AM05 run on anticotunnite Mg2Si, Ca-on-Mg substitution (13-fold site), substitution level 1/32 (remark: doubtful: it includes the strain energy of another functional's geometry) finished: substitution energy = -0.95 eV